selenium dioxide in P4_2/mbc, P = 3 GPa by r²SCAN+D3(BJ) → median optical transition energy 7.278 eV
CdNb2O6 in C2/m, -3.6% biaxial strain in the (001) plane by TASK → median optical transition energy 8.849 eV
AgCuBi2O2S2 in P-4m2 by G0W0+BSE → median optical transition energy 4.247 eV
MgAg2GeSe4 in Fmm2 by MS1 → median optical transition energy 4.610 eV